1. gadolinium magnesium aluminum sulfide (Gd3MgAlS7) (P6_3, No. 173): r2SCAN mean Bader effective charge QB of Gd 1.97 e, mean Bader effective charge QB of Mg 1.69 e, mean Bader effective charge QB of Al 2.36 e, mean Bader effective charge QB of S -1.42 e
2. intermetallic Sr2Ni2Cu15 (R-3m, No. 166): r2SCAN mean Bader effective charge QB of Sr 1.34 e, mean Bader effective charge QB of Ni -0.09 e, mean Bader effective charge QB of Cu -0.17 e
3. GaGeSb (R-3m): r2SCAN+rVV10 mean Bader effective charge QB of Ga 0.26 e, mean Bader effective charge QB of Ge 0.02 e, mean Bader effective charge QB of Sb -0.28 e
4. BaAu6Ge3 (R3): r2SCAN mean Bader effective charge QB of Ba 1.39 e, mean Bader effective charge QB of Au -0.46 e, mean Bader effective charge QB of Ge 0.46 e